First-principles data

Q: What does rev-vdW-DF2 give for SiH3SiHSiH3 adsorbed on Si-terminated PtSi(011) (axes b < a < c) precovered with 5.1 F per nm² (1.58 nm² cell)?
A: The shortest Si–Pt bond length between adsorbate and surface is 2.51 angstrom, the length of the longest Si-H bond within the adsorbed species is 1.50 angstrom and the longest silicon-silicon bond length in the adsorbate is 2.37 angstrom.